| compound | symmetry | case | functional | remark | electron affinity (EA) [eV] | observed |
|---|---|---|---|---|---|---|
| Cs2GeCl5Br(100) surface | I4mm, #107 | 11.0 Å thick layer | HISS | - | 4.19 | - |
| Ca2SCl2 | R-3m | sheet, 1 layer | TASK | - | 2.29 | - |
| MgCd3Zn2S6 | - | (10-10) film, about 12 Å thick ({11-20} on the underlying hexagonal axes), with Se for the outermost S | DFT-HSE06 | - | 3.58 | - |
| RhSr3N3(0001) surface | P63/m, #176 | 13.1 Å thick layer | HISS | doubtful | 2.79 | - |
| HfO2 | C2/m | (010) surface, 11.8 Å film | DFT-r2SCAN | - | 2.25 | HfO2 (phase not stated): electron affinity = 2.7 eV |
| orthorhombic GaAgS2(010) surface | - | 7.9 Å thick layer | r²SCAN+D3(BJ)-ATM | - | 3.94 | - |
| GaSn2CuO4(100) surface | C2/m, #12 | 16.9 Å thick layer | DFT-PBEsol | - | 3.45 | - |
| BaTeS3 | Pnma | (001) surface, 5.5 Å film | DFT-HSE06 | - | 2.41 | - |
| MgLiH3(11-20) surface | R-3, #148 | 9.9 Å thick layer | DFT-r2SCAN | - | 1.74 | - |
| Pb2Tl2Se3(110) surface | C2/m, #12 | 12.4 Å thick layer | r²SCAN+SOC | - | 3.63 | - |
| Sr2CdO3 | P-3m1 | (10-10) surface, 15.4 Å film | SCAN+rVV10 | doubtful: the cells may differ in a second way, such as a distortion that only some of them made, so their differences needn't come from the stated change | 2.03 | - |
| AuCoF6 | P-1 | sheet, 2 layers | DFT-HSE06 | - | 6.93 | - |
| ordered WS1.5Te0.5 | - | vanadium replacing W (next to 5 S and 1 Te) in a sheet, substituted fraction x = 1/12 | DFT-r2SCAN | doubtful | 5.67 | - |
| ordered HgS0.6Se0.4(100) surface | C2, #5 | 14.2 Å thick layer | WC | - | 5.06 | - |
| CdRb2F2Cl2(100) surface | I4/mmm, #139 | 11.4 Å thick layer | DFT-r2SCAN | - | 2.05 | - |
| ordered Mg0.4Cd0.2Zn0.4S(100) surface | I-4m2, #119 | 3.9 Å thick layer | DFT-r2SCAN | - | 3.19 | - |
| ScOCl | - | I_Cl in a sheet, substituted fraction x = 1/8 | DFT (LDA) | doubtful | 4.27 | - |
| YClBr2 | C2/m, #12 | ultrathin sheet, 2-layer slab | r²SCAN+D3(BJ) | - | 3.36 | - |
| Rb2AgTaS4 | Fddd | (010) surface, 13.5 Å film | HSEsol | - | 2.51 | - |
| ordered GaTe0.5S0.5 | - | ultrathin sheet | DFT-HSE06 | doubtful | 3.47 | - |
| BaSn2Te3 | C2/c | (001) surface, 8.7 Å film | DFT-r2SCAN | - | 3.29 | - |
| PtSnO4(110) surface | I41md, #109 | 11.6 Å thick layer | r²SCAN+rVV10 | - | 6.39 | - |
| ZnCaSrAs2(110) surface | Cmc21, #36 | 8.2 Å thick layer | DFT-r2SCAN | - | 1.85 | - |
| SrS | - | (001) thin film, slab thickness of about 15 Å | LAK | - | 1.81 | - |